r2SCAN meta-GGA run on ordered Nb₃Mo₀.₂₅W₀.₇₅ (space group I4/mmm), (001)-plane biaxial strain: -0.5% finished: out-of-plane strain normal to (001) = 0.489 %
r2SCAN meta-GGA run on ZrTiZnGa (space group I4̄m2), (001)-plane biaxial strain: -3.6% finished: out-of-plane strain normal to (001) = 4.481 %
HSE06 hybrid DFT run on MgAg₂ZrSe₄ (space group I4̄), (001)-plane biaxial strain: +3.6% finished: out-of-plane strain normal to (001) = -5.497 %
HSE06 hybrid DFT run on Rb₂MgMnF₆ (space group P4/mmm), (001)-plane biaxial strain: +1% (remark: not the ground state) finished: out-of-plane strain normal to (001) = -0.721 %
r2SCAN meta-GGA run on Sc5Pt4Li (space group P4/mmm), -1.6% biaxial strain in the (001) plane finished: out-of-plane strain normal to (001) = 2.171 %
DFT (PBEsol) run on UPt₂In (space group I4/mmm), (001)-plane biaxial strain: +1% finished: out-of-plane strain normal to (001) = -1.238 %
r2SCAN meta-GGA run on LaCoNb₂O₇Br (space group P4/mmm), (001)-plane biaxial strain: -1.5% finished: out-of-plane strain normal to (001) = 1.361 %
r2SCAN meta-GGA run on Np (space group P4/nmm), (001)-plane biaxial strain: +1.2% finished: out-of-plane strain normal to (001) = -1.043 %
DFT (PBEsol) run on CoNi₅ (space group P4/mmm), (001)-plane biaxial strain: +1.5% finished: out-of-plane strain normal to (001) = -1.669 %
HSE06+D3 run on HgI (space group I4/mmm), (001)-plane biaxial strain: -1% finished: out-of-plane strain normal to (001) = 0.154 %
DFT (PBEsol) run on Fe₅RhPt₂ (space group I4/mmm), (001)-plane biaxial strain: -1% finished: out-of-plane strain normal to (001) = 1.124 %
DFT (PBEsol) run on GdAgOSe (space group P4/nmm), +3% biaxial strain in the (001) plane finished: out-of-plane strain normal to (001) = -3.449 %